DFT results

* Ti(C2H4)CpCl2 adsorbed on Al-terminated γ-TiAl(110): rev-vdW-DF2 longest titanium-chlorine bond length in the adsorbate 2.54 angstrom
* Ti(N(CH3)2)2(HCl)(NH2)Cl adsorbed on N/Ti-terminated TiN(100): rev-vdW-DF2 longest titanium-chlorine bond length in the adsorbate 2.94 angstrom, d(Cl–H) in the adsorbate 1.32 angstrom
* surface-bound Ti(CH3)Cl3 on silicon-terminated C54-TiSi2(111): rev-vdW-DF2 (remark: some starts fell apart, so it may be short-lived) longest titanium-chlorine bond length in the adsorbate 2.41 angstrom